Calculated properties

Calculations on the ligand transfer F* + SiCl2(CH3)2 → Cl* + SiFCl(CH3)2, which hands Cl to a top Zr atom (originally bonded to 5 F and 3 O) on fluorinated m-ZrO2(-111) with 18.0 F/nm² (periodic surface cell, 1.33 nm² in area) with rev-vdW-DF2//r2SCAN+rVV10 (remark: r2SCAN+rVV10 missed its lab check on barriers; the starting site has a lower form; the surface is metastable, as it has a lower form) yield an energy barrier from the adsorbed state of 1.08 eV, a TS energy relative to separated reactants of 0.62 eV and an activation energy of the reverse reaction, measured from the adsorbed products of 0.90 eV.
Calculations on an O atom (bonded to 1 Ga and 2 Zn; 2.87 Å from the defect) at interstitial H (charge -1; as H on metal; nearest metals Ga at 1.5 Å, Ga at 2.3 Å, Zn at 2.5 Å, Zn at 3.0 Å and Ga at 3.1 Å) in amorphous In-Ga-Zn oxide (In:Ga:Zn = 1:1:4) with DFT-r2SCAN (remark: not checked against measurements; a learned potential made the glass; usually not the lowest form at this charge; without the cell's charged background, about 0.2 eV higher per unit of positive charge; with the core hole its sign may differ) yield an initial-state O 1s core-level binding energy shift relative to the O average in the defect-free film of -0.32 eV and an initial-state ΔBE(O 1s) vs. the same atom without the defect of -0.03 eV.
With r2SCAN+rVV10, we obtain for a surface O atom (bonded to Ga and In, and to Al of the adsorbate; 0.4 Å below the adsorbate-free surface's top heavy atom) beside the adsorbed product of the step O-AlMe(OiPr)* + H2O → O-Al(OH)(OiPr)* + CH4 (earlier: AlMe2(OiPr) monomer binds at O-H and loses Me as CH4) on amorphous InGaZnO4 with 6.9 OH per nm² (coverage 0.86 per nm²) (remark: one small patch, and a learned potential made the glass; the surface is metastable, as it has a lower form; the product may have lower forms) an O–Ga bond length of 1.98 angstrom, an O–In bond length of 2.09 angstrom and a d(O–Al_ads) of 1.78 angstrom.
Calculations on scandium-doped monoclinic Hf0.5Zr0.5O2, S.G. P21/c, 6.25% cation-site doping, O-site vacancies 1.56% compensating and 3.12% uncompensated (σ = 0, single SQS configuration, Hf15Zr15Sc2O61) with DFT-HSE06 (remark: not checked against measurements) yield a computed energy gap (counting any defect levels) of 2.01 eV.
Calculations on scandium-doped ZrO2, antipolar orthorhombic phase (Pbca), 6.25% of cation sites doped, 1.56% of oxygen sites vacant as compensation (polar-phase (001) in-plane lattice, ε∥ = +3%, this phase in its lowest-energy epitaxial orientation, single quasirandom Zr30Sc2O63 supercell) with r2SCAN+rVV10 (remark: not checked against measurements) yield a ΔE relative to the polar Pca2_1 film of -24.1 meV per formula unit.
Calculations on the initial uptake of HfCl4 after the inhibitor 3-hexyne (100 Pa; a full layer wherever it stays) on bare Cu(111) vs. methylated a-SiO2 as a SiOCH model (2.8 nm⁻² Si-CH3, 1.4 nm⁻² OH) (precursor partial pressure 10 Pa) with transition-state theory on r2SCAN+rVV10 (no better than guessing on published processes) (remark: this method missed its lab check on sticking probabilities; first steps on ideal surfaces, not a film's selectivity; one patch of a glass that a learned potential made; the limits are for a further step that takes 1 s or no time; the slab may have a lower form; this approach missed its lab check on selectivity; uptake on Cu(111) is rough) yield a lower limit of log10 of the uptake-rate ratio Cu(111)/SiOCH at 250 °C of -9.1, a lower limit of log10 of the uptake-rate ratio Cu(111)/SiOCH at 350 °C of -9.5, an upper estimate of log10 of the uptake rate on Cu(111) relative to SiOCH at 250 °C of 1.3 and an upper estimate of log10 of the uptake rate on Cu(111) relative to SiOCH at 350 °C of 1.5.
With transition-state theory on r2SCAN+rVV10, we obtain for MoOCl4 adsorbed on a full inhibitor layer of butylphosphonic acid (bound by BuPO3H2 → PC4H10O3* + ½ H2; 5.9 per nm²) on bare Mo(110) surface (1.54 nm² of surface per supercell) (remark: not checked against measurements; each molecule is taken to wait as the bound ion; the adsorbed precursor is ionized, so this holds only at about one per cell; with estimated vibrations) an activation energy of non-dissociative desorption at 400 °C (Arrhenius) of 1.80 eV, a log10 of the pre-exponential factor for molecular desorption in s⁻¹ at 400 °C of 16.6, a log10 of the molecular desorption rate constant in s⁻¹ at 250 °C of -0.8, a log10 of the molecular desorption rate constant in s⁻¹ at 400 °C of 3.1 and a log10 of the molecular desorption rate constant in s⁻¹ at 550 °C of 5.5.
With r2SCAN-D4//ωB97X-D3(BJ), we obtain for the gas-phase dissociative ionization e⁻ + GeCl3(OiPr) → GeCl3⁺ + OiPr + 2 e⁻ (remark: not checked against measurements) a thermodynamic threshold (T = 0 K) of 12.05 eV.